1. Cs₂LiVO₄ [Cmc2₁, #36]: r2SCAN+rVV10 density ρ 4.38 g/cm^3, decomposition energy (negative if stable) -27 meV atom⁻¹, E_coh 4.93 eV atom⁻¹
2. Ba₂Sc₂O₅ [Ima2, #46]: r2SCAN density ρ 5.03 g/cm^3, decomposition energy (negative if stable) 33 meV atom⁻¹, E_coh 6.33 eV atom⁻¹
3. YCoGa [Pnma, #62], spin-unpolarized: r2SCAN density ρ 6.89 g/cm^3, E_coh 4.31 eV atom⁻¹, DOS at the Fermi level 0.67 per eV per atom
4. LiZnPS₄ [I4̄, #82]: r2SCAN density ρ 2.57 g/cm^3, E_coh 3.40 eV atom⁻¹
5. CaCoIn₅ [P4/mmm, #123]: r2SCAN density ρ 7.08 g/cm^3, decomposition energy (negative if stable) 31 meV atom⁻¹, E_coh 2.92 eV atom⁻¹, DOS at the Fermi level 0.35 per eV per atom
6. YTe₂ [P4/nmm, #129]: r2SCAN+rVV10 density ρ 6.59 g/cm^3, decomposition energy (negative if stable) 40 meV atom⁻¹, E_coh 4.49 eV atom⁻¹, DOS at the Fermi level 0.16 per eV per atom
7. Sr₄Mo₄O₁₁ [P4/mmm, #123]: r2SCAN density ρ 6.05 g/cm^3, decomposition energy (negative if stable) 100 meV atom⁻¹, E_coh 5.70 eV atom⁻¹, DOS at the Fermi level 0.08 per eV per atom
8. corundum-type Mg₄Nb₂O₉: r2SCAN density ρ 4.39 g/cm^3, decomposition energy (negative if stable) -16 meV atom⁻¹, E_coh 6.02 eV atom⁻¹